Calculated properties

| compound | space group | case | theory | remark | nuclear quadrupole coupling constant of ¹⁷O [MHz] | Voronoi atomic spin population ρ [electrons] |
|---|---|---|---|---|---|---|
| monoclinic HfO2 | P21/c | vanadium (V, which isn't a vacancy) on Hf's site, charge -1, spin 1, about C1 symmetry, nucleus: O with 1 V at 2.02 Å and 2 Hf at 2.02 to 2.10 Å, 2.02 Å from the atom with the most spin | r2SCAN on HSE06 geometries | - | -1.31 | 0.014 |
| alpha-Al2O3 | R-3c | C on Al's site next to Zr on Al's site, charge -1, spin 1/2, about C1 symmetry, nucleus: O with 3 Al at 1.78 to 1.92 Å and 1 Zr at 2.82 Å, 2.7 Å from the atom with the most spin | r2SCAN on HSE06 geometries | this charge is never the stable one | 2.43 | 0.008 |
| hafnium zirconium oxide (HfZrO4) | Pc | nearest-neighbor Si(Hf)–Ga(Hf) pair, polar orthorhombic phase, Hf and Zr in alternate (001) planes, charge 0, spin 1/2, about C1 symmetry, nucleus: O with 1 Si at 1.74 Å and 1 Zr at 2.39 Å, with the most spin | r2SCAN on HSE06 geometries | a lower, rearranged state exists | -10.1 | 0.672 |